gamma-molybdenum monocarbide [P$\bar{6}$m2] was studied in DFT (PBEsol), where its V/N equals 10.2 Å^3/atom.
Within DFT (PBE), AlNaSi [P4/nmm] (+2% biaxial strain in the (001) plane) is found to have a computed band gap of 0.00 eV. In experiments on unstrained AlNaSi (P4/nmm), the band gap is 0 eV (a metal, no gap).
Within DFT (PBEsol), AlBP$_2$ [R3m] (+0.8% uniaxial strain along [0001]) is found to have an average strain perpendicular to the loading direction of -0.166 %.
TiSiO4 [Cmmm] was studied in DFT (PBEsol), where its v$_t$ (polycrystal) equals 5.959 km s⁻¹ and its Debye temperature derived from elastic moduli equals 945.1 K.
D022 NbPd3 [I4/mmm] (+1.2% shear strain between [001] and [110]) was studied in BLYP, where its density of states N(E) averaged over approximately E$_F$ ± 0.2 eV equals 0.501 states/eV per atom and its average band velocity magnitude at E$_F$ equals 4.546 10⁵ m/s.
Ta2MoN3 [P-62m] was studied in DFT (PBEsol), where its formation enthalpy equals -1.06 eV/atom.
lanthanum disilicide [I4/mmm] was studied in DFT (PBEsol), where its V/N equals 24.5 Å^3/atom.
Within DFT (PBE), carbon [Fd$\bar{3}$m] (at 6 GPa) is found to have a computed band gap of 4.17 eV. In the lab, C (diamond, Fd-3m) at ambient pressure shows a band gap of 5.48 eV (CVD).